First-principles data

Crystal, Space group, Case, Theory, Remark, Result
monoclinic hafnium(IV) oxide, P2₁/c, "copper–aluminum defect pair (Cuᵢ–Al_Hf), charge -1, spin 1/2, about C1 symmetry, nucleus: O with 1 Al at 1.89 Å, 1 Cu at 1.95 Å and 2 Hf at 2.12 to 2.16 Å, 1.95 Å from the atom with the most spin", HSE06, this charge is never the stable one, ¹⁷O principal hyperfine coupling constant (smallest in magnitude) -12.8 MHz; principal component of A(¹⁷O) with the second-largest magnitude -13.1 MHz; largest-magnitude principal value of the ¹⁷O hyperfine tensor -44.2 MHz; core correction A1c to the ¹⁷O Fermi-contact hyperfine coupling 8.30 MHz
reaction Ru(Me-amd)2(CO)2* → Ru(Me-amd)2(CO)* + CO* on Al-terminated RuAl(100) precovered with 1.9 Me-amd per nm², -, "1.61 nm² cell, Me-amd: N,N'-dimethylacetamidinate", harmonic transition-state theory on rev-vdW-DF2, "this method missed its lab check on clean surfaces' barriers; DFT didn't follow the whole path; may be too fast, as any rise to the separated fragments isn't counted", log10 of the forward rate coefficient in s⁻¹ at 200 °C 4.8; log10 of the forward rate coefficient in s⁻¹ at 300 °C 6.3; log10 of the forward rate coefficient in s⁻¹ at 400 °C 7.4
"amorphous multicomponent oxide with In, Ga and Zn cations in a mole ratio of 2:1:3", -, "O atom (bonded to 2 In and 2 Zn; to 1 In and 3 Zn without the defect; 3.74 Å from the defect) at an O vacancy (charge +2; the missing O was bonded to 1 Ga and 3 Zn; nearest metals Zn at 2.3 Å, Zn at 2.4 Å, Zn at 2.6 Å, Ga at 3.0 Å and Zn at 3.4 Å)", LAK on r2SCAN geometries, such values missed their lab check; a learned potential made the glass, C_Q (e²qQ/h) of ¹⁷O 2.12 MHz
bare monoclinic WO3(001), -, "reaction InMe3 → InMe2* + Me* (dissociative adsorption), 1.08 nm² cell", HSE06-D3(BJ)//r2SCAN+rVV10, "not checked against measurements; charge probably enters the slab's conduction band, so it's sensitive to the k-mesh and method; its electronic state is in doubt", "ΔE_rxn from the separated reactants to the product, at the most favourable site found -1.73 eV"
gas-phase dissociative ionization e⁻ + As(OH)(OiPr)2 → As(OiPr)2 + OH⁺ + 2 e⁻, -, -, B2GP-PLYP-D3(BJ)//ωB97X-D3(BJ), not checked against measurements, 0 K thermochemical limit for the reaction 16.78 eV
clean AlN(101̄0) surface, -, "ordered monolayer of the thiol C6H6S (R-SH → RS* + H*, R = phenyl, H* on a surface anion)", BEEF-vdW on rev-vdW-DF2 geometries, this kind of calculation missed its lab check, "grafting density σ with minimum energy per molecule (σ = 2.59, 3.24 or 4.32) 3.24 molecules/nm²"
gaseous IrCp, -, name: (cyclopentadienyl)iridium, G0W0@ωB97X-D3(BJ)//ωB97X-D3(BJ), not checked against measurements, "negative of the energy of occupied level 7 relative to vacuum, counted from the highest, degenerate levels grouped 8.3 eV; negative of the energy of occupied level 8 relative to vacuum, counted from the highest, degenerate levels grouped 8.5 eV; negative of the energy of occupied level 9 relative to vacuum, counted from the highest, degenerate levels grouped 9.8 eV; negative of the energy of occupied level 10 relative to vacuum, counted from the highest, degenerate levels grouped 10.6 eV; negative of the energy of occupied level 11 relative to vacuum, counted from the highest, degenerate levels grouped 13.3 eV; negative of the energy of occupied level 12 relative to vacuum, counted from the highest, degenerate levels grouped 13.4 eV"
"Si(100)-(2×1), with one H on each dimer atom", -, "band of the antisymmetric N-C stretch of CH3 bonded to N (2 modes per cell) at the reacting site after the step Si-H* + HfCp(NMe2)3 → Si-Hf(C5H5)(NMe2)2* + HNMe2, 1.2 nm² cell", PBEsol, "not checked against measurements; the product may have lower forms; rough, from few k-points", "infrared intensity per cell, sum of the two in-plane polarizations 54 km/mol"
Ge (germanium), -, "tin–nitrogen defect pair (SnGe–NGe), net spin 0 μB at charge +1 and 1 μB at charge 0", HSE06, "from an extrapolated curve; such barriers missed their lab check, and real ones can be far lower", "classical electron-capture energy barrier from the crossing of the configuration-coordinate curves, initial charge +1 1.78 eV"
amorphous In-Ga-Zn oxide (In:Ga:Zn = 1:3:2), -, "12 O atoms (those within 4 Å of the defect) at an O vacancy (charge 0; the missing O was bonded to 2 Ga and 1 Zn; nearest metals Ga at 1.5 Å, Ga at 1.5 Å, Zn at 2.0 Å, Ga at 2.9 Å and Zn at 3.5 Å)", r²SCAN, not checked against measurements; a learned potential made the glass, mean initial-state ΔEB(O 1s) relative to the same atoms with no defect 0.01 eV
SiH4 adsorbed on Si-terminated tetragonal MoSi2(112) precovered with 3.6 (Cp) per nm², -, 1.65 nm² cell, rev-vdW-DF2, the search may have missed a lower arrangement of the layer, Si–H bond length in the adsorbate 1.49 angstrom
bare GaN(10-10), -, "C atom (bonded to O and W, and to N of the surface) of intact adsorbed W(CO)6, coverage 1.01 per nm²", r2SCAN ΔSCF on r2SCAN+rVV10 geometries, "its lab check passed, but had no case like this; at best metastable, as a reacted form is lower; less sure, as electrons probably drifted into a level that the hole pulls down", "C 1s core ionization energy (relative to the vacuum level of the surface with no adsorbate, calibrated using one experimental peak) 291.80 eV"
pristine (111) facet of Rh, -, "ordered monolayer of the thiol C11H24S (R-SH → RS* + ½ H2, R = undecyl), 4.02 molecules per nm², 1 per cell", BEEF-vdW on rev-vdW-DF2 geometries, this kind of calculation missed its lab check; such changes were mostly too negative, work function change upon coating -1.41 eV
N(CH₃)₃ transfer from adsorbed AlH₃(N(CH₃)₃) to the Al-terminated Ni₂Al₃(101̄1) surface (leaving adsorbed AlH₃), -, -, rev-vdW-DF2, "the barrier may be too low, as DFT didn't follow the whole path", "Al-N separation at the saddle point for the dissociating bond 3.23 angstrom; ν_imag of the transition state (magnitude, slab frozen) 32 1/cm; net Bader charge of the adsorbate at the transition state -0.43 e; E_ZPE(TS) − E_ZPE(IS) -0.10 eV"
TiCl on the Al-terminated (110) surface of Al₃Ti precovered with 10.7 C/nm², -, 1.4 nm² cell, optB88-vdW//rev-vdW-DF2, the same calculation in rev-vdW-DF2 missed its lab check on clean surfaces; the surface itself rearranges; an adsorbed state may be short-lived; the layer has a lower arrangement that the search missed; may include a further rebuilding of the surface, "formation energy relative to Ti(s), HCl(g) and H₂(g) -3.86 eV"
low-cristobalite SiO₂(101) (single-silanol coverage: 4.9 nm⁻²), -, "band of the symmetric Si-C stretch of CH3 bonded to Si (mixed with the symmetric Si-O stretch of O bonded to two Si; one mode per cell) at the reacting site before the step O-SiMe3* + SiH2(NEt2)2 → O-SiH2(NEt2)* + SiMe3(NEt2) (earlier: SiMe3(NMe2) binds at O-H and loses NMe2 as HNMe2), 1.6 nm² cell", PBEsol, "such values missed their lab check in r2SCAN+rVV10; less sure, as it couples to atoms that were held", harm. freq. 586 1/cm
Al₃YN₄, Cm, "selenium-for-nitrogen substitution (SeN), an ordered alloy, on the 2a site with 4 Al neighbours at a mean 2.02 Å", DD-RSH-CAM, this method missed its lab check, most positive stable charge state 1 e; lowest charge state that is stable 0.00 e
bare Ag(111), -, "reaction W(CO)6 → W(CO)5* + CO* (dissociative adsorption), 1.15 nm² cell", transition-state theory on r2SCAN+rVV10, this method missed its lab check on barriers, "log10 k (s⁻¹) for barrier crossing from the adsorbed state, 300 °C 4.9; log10 k (s⁻¹) for barrier crossing from the adsorbed state, 400 °C 5.9"
isolated W adatom on Cu(111) whose top layer contains Bi at a fraction of 1/4, -, -, PBEsol, "the same calculation in r2SCAN+rVV10 missed its lab check on metal adatoms; the adatom is metastable, as it's lower once it enters or rearranges the surface; functionals disagree on its spin; the added element's arrangement is assumed", "E_ads (vs. isolated atom, negative = bound) -4.415 eV"
amorphous Ta2O5 with 4.7 OH per nm², -, "etch step *Ta + *OH + HF(g) + HF(g) → *Ta-F + HF(g) + H2O(g) (HF turning OH into H2O, with a second HF as the proton's relay), at a site with one Ta that starts bonded to O at 1.88, O at 1.89, O at 1.90, O at 1.91 and O at 2.05 Å, 1.27 nm² cell", HSE06-D3(BJ)//r2SCAN+rVV10, "one patch of a glass that a learned potential made; the surface is metastable, as it has a lower form", "theoretical initial thin-slab band gap including surface states 4.80 eV; vacuum-aligned HOMO level of the starting slab -7.42 eV; position of the slab's lowest empty level prior to reaction, with the vacuum level set to zero -2.62 eV; theoretical thin-slab band gap including surface states at the transition state 4.77 eV; theoretical post-step slab gap (thin slab, incl. surface states, free of gaseous products) 4.78 eV; E_HOMO − E_vac of the slab (after the step, any gaseous product desorbed) -7.83 eV"
the aqueous cleavage of the Ga-O bond of Ga(OH)2(H2O)-OSi(OH)3 (a cluster model of a silicate of Ga) by acid hydrolysis with H3O⁺, -, "3 further explicit waters, etchant at 1 mol/L, hydrolysis", ωB97M-V/SMD//B3LYP-D4, "this method missed its lab check; the change with temperature is unreliable; the metal has fewer neighbors than in many solids, so may react far more easily than its film; the metal may hold too few waters; ωB97M-V's barriers on metals are below measured ones; forms with a further bridge, which can be much lower, were left out", "overall free-energy barrier ΔG‡ (80 °C, largest climb from the reactants or any earlier minimum) 38.5 kJ/mol; log10 of the Eyring rate constant per bond (s⁻¹) at 80 °C and 1 M etchant 7.2"
pristine Ir(111) slab, -, "band of the bend of CH bonded to two C and Ru (mixed with the C-C stretch of CH bonded to two C and Ru; the highest in wavenumber of 5 such; one mode per cell) at the reacting site after the step Ru(EtCp)2 → C14H17Ru* + H* (Ru(EtCp)2 dissociates at a C-H bond of an ethyl's CH3), 1.0 nm² cell", r2SCAN+rVV10, not checked against measurements; the product may have lower forms, IR intensity per cell from the dynamic dipole normal to the surface 0.0 km/mol
amorphous indium-zinc oxide (2:1 In:Zn), -, "O atom (bonded to 2 In and 2 Zn at 2.00 to 2.19 Å), defect-free, quenched sample 4", HSE06 on r2SCAN geometries, "such values missed their lab check; a learned potential made the glass; the sign means little, as η is near 1", C_Q (e²qQ/h) of ¹⁷O -2.49 MHz
amorphous InGaZnO4 (cooled at 3 K/ps), -, "Zn atom (neighbours O at 2.00, 2.00, 2.19 and 2.28 Å; H at 1.59 Å; nearest metal Zn at 2.96 Å; 1.59 Å from the defect) at interstitial H (charge -1; as H on metal; nearest metals Zn at 1.6 Å, Ga at 1.7 Å, Zn at 3.0 Å, Ga at 3.2 Å and In at 3.3 Å)", LAK on r2SCAN geometries, such values missed their lab check; a learned potential made the glass; usually not the lowest form at this charge, ⁶⁷Zn quadrupole coupling constant (C_Q) 31.9 MHz; η (EFG) 0.83